| Crystal | Symmetry | System | Functional | Remark | Result |
|---|---|---|---|---|---|
| threefold-coordinated Ga with a dangling bond, bonded to two As and one O, near the interface of Al2O3 on the cation-terminated In0.5Ga0.5As(001) surface | - | 0.5 Å into the In0.5Ga0.5As from interface 2, the lower cation-terminated (001) face of In0.5Ga0.5As against Al2O3, total charge 0, reaction: Ga-H → bare Ga + H on a nearby anion | RPBE | one path at one site in one model; the products have a lower arrangement; not checked against measurements | reverse activation energy 0.26 eV; EFS − EIS 0.62 eV |
| Janus 2H WSSe monolayer (no substrate) with substitutional Cr_W | - | - | HSE06 | such values missed their lab check | (-1/-2) charge transition level above the VBM 2.66 eV; (-1/-2) charge transition level below the CBM -0.42 eV; CTL (-1/-2) w.r.t. vacuum -3.16 eV |
| zincblende aluminum arsenide | - | complex formed by O substituting for As and O substituting for As, defect charge +2, point group C2v | PBEsol at r²SCAN's lattice | further local modes may be missing | O–Al separation averaged over 3 neighbours of the defect's other oxygen atom (64-site supercell, single-k-point sampling) 1.921 angstrom; mean O–Al distance (one O of the defect pair to 3 Al neighbours, 64-site cell, 1 k-point) 1.921 angstrom |
| amorphous mixed oxide of indium, gallium and zinc in the atomic proportions 10:1:1 | - | Ga atom (bonded to 4 O; 3.80 Å from the defect) at an O vacancy (charge 0; the missing O was bonded to 2 In and 1 Ga; nearest metals In at 1.7 Å, Ga at 1.8 Å, In at 2.6 Å, Zn at 3.7 Å and Ga at 3.8 Å) | r²SCAN | not checked against measurements; a learned potential made the glass; with the core hole its sign may differ | Ga 1s BE shift (initial state only) vs. mean Ga BE of the defect-free film 0.09 eV; initial-state Ga 1s core-level shift (CLS) from the same atom's binding energy in the pristine structure 0.21 eV |
| wurtzite GaN | P63mc | B on Ga's site next to In on Ga's site, charge +1, spin 1/2, about C1 symmetry, nucleus: Ga with 4 N at 1.93 to 1.95 Å, 1.93 Å from the atom with the most spin, the lower in isotropic coupling's size of 2 such | r²SCAN on HSE06 geometries | - | e²qQ/h for ⁶⁹Ga 12.1 MHz; spin density integrated over the atom's Voronoi cell -0.006 electrons |
| carbon (C) | Fd-3m | Ge-vacancy complex, charge -1, spin 1/2, about C2h symmetry, nucleus: C with 3 C at 1.51 to 1.54 Å and 1 Ge at 2.00 Å, 2.74 Å from the atom with the most spin, mean of 2 alike | r²SCAN on HSE06 geometries | in a test radical the isotropic part was over 25% off the all-electron value | carbon-13 contact hyperfine coupling -13.8 MHz; anisotropic ¹³C HFC A_aniso (A∥ = A_iso + 2A_aniso) -1.27 MHz |
| amorphous mixed oxide of indium, gallium and zinc in the atomic proportions 1:1:2 | - | O atom (bonded to 1 Ga and 2 Zn; 2.92 Å from the defect) at an O vacancy holding one H (charge +1; as H on metal; the missing O was bonded to 1 Ga and 2 Zn; nearest metals Ga at 1.9 Å, Zn at 1.9 Å, Zn at 2.5 Å, Ga at 3.3 Å and Zn at 3.4 Å) | r²SCAN | such values missed their lab check; a learned potential made the glass | ¹⁷O quadrupole coupling constant (C_Q) 4.05 MHz; asymmetry ηQ of the quadrupole coupling tensor 0.42 |
| amorphous mixed oxide of indium, gallium and zinc in the atomic proportions 1:1:4 | - | Ga atom (neighbours O at 1.86, 1.87 and 1.89 Å; nearest metal Zn at 2.90 Å; 1.8 Å from the defect) with the most spin in its sphere at an O vacancy holding one H (charge 0; as H on metal; the missing O was bonded to 1 Ga and 2 Zn; nearest metals Zn at 1.7 Å, Ga at 1.8 Å, Zn at 2.1 Å, Zn at 3.1 Å and Zn at 3.2 Å) | HSE06 on r²SCAN geometries | a learned potential made the glass; it may ionize in a larger cell; this form is never the stable one in HSE06 | s-channel spin population in the atom's projector augmented-wave sphere 0.146 electrons; spin-up minus spin-down p occupancy of the atom's PAW sphere 0.118 electrons; d component of the site-projected spin magnetisation (PAW sphere) 0.005 electrons |